{"compound": "SiH3Cl* → SiH2Cl* + H* step on Si-terminated t-WSi2(112) at a CH3 precoverage of 4.8 nm⁻²", "system": "periodic surface cell of 1.24 square nanometres", "method": "RPBE//rev-vdW-DF2", "remark": "the surface itself rearranges; the layer rearranges into a higher form than its reference, and a lower one may exist", "activation barrier for the back reaction starting from separately adsorbed products [eV]": 1.30, "energy of the activated complex relative to the reactant in the gas phase [eV]": 2.13}
{"compound": "the reaction SiH3Cl* → SiH2Cl* + H* on Co/Si-terminated CoSi(100) precovered with 1.9 (Cp) per nm²", "system": "1.56 nm² cell", "method": "RPBE//rev-vdW-DF2", "activation barrier for the back reaction starting from separately adsorbed products [eV]": 0.53, "energy of the activated complex relative to the reactant in the gas phase [eV]": -0.32}
{"compound": "reaction Si2H6* + F* → SiH3SiH2* + HF* on Ru/Si-terminated CsCl-type RuSi(110) precovered with 12.3 F per nm²", "system": "periodic surface cell of 0.97 square nanometres", "method": "r²SCAN+rVV10//rev-vdW-DF2", "remark": "the same calculation in rev-vdW-DF2 missed its lab check on clean surfaces' barriers; the surface itself rearranges; the layer rearranges into a lower form than its reference; a pose with a barely broken bond is lower; an adsorbate has partly split; an adsorbed state may be short-lived; the layer has a lower arrangement that the search missed; may include a further rebuilding of the surface; only an estimate, as no saddle converged", "activation barrier for the back reaction starting from separately adsorbed products [eV]": 1.73}
{"compound": "surface reaction N2H4(ads) → 2 NH2(ads) on Mo(110) with 2.3 preadsorbed acetylacetonate ligands per nm²", "system": "1.75 nm² cell, acac: acetylacetonate", "method": "rev-vdW-DF2", "remark": "this method missed its lab check on clean surfaces' barriers; the layer rearranges into a lower form than its reference; the layer has a lower arrangement that the search missed", "activation barrier for the back reaction starting from separately adsorbed products [eV]": 2.71}
{"compound": "the reaction HCOOH* → CHOH* + O* on Ir(111) precovered with 1.9 (MeCp) per nm²", "system": "1.61 nm² cell", "method": "RPBE//rev-vdW-DF2", "activation barrier for the back reaction starting from separately adsorbed products [eV]": 0.56}
{"compound": "OH(ads) → H(ads) + O(ads) on Ni/Si-terminated NiSi(111) with a preadsorbed O coverage of 13.0 nm⁻²", "system": "periodic surface cell of 1.16 square nanometres", "method": "rev-vdW-DF2", "remark": "this method missed its lab check on clean surfaces' barriers; the surface itself rearranges; the layer rearranges into a lower form than its reference; an adsorbed state may be short-lived; the layer has a lower arrangement that the search missed; may include a further rebuilding of the surface", "activation barrier for the back reaction starting from separately adsorbed products [eV]": 1.07}
{"compound": "HCHO* → HCO* + H*, Ru(0001), 3.1 Me-amd nm⁻² precoverage", "system": "1.59 nm² cell, Me-amd: N,N'-dimethylacetamidinate", "method": "rev-vdW-DF2", "remark": "this method missed its lab check on clean surfaces' barriers; an adsorbed state may be short-lived", "activation barrier for the back reaction starting from separately adsorbed products [eV]": 0.42}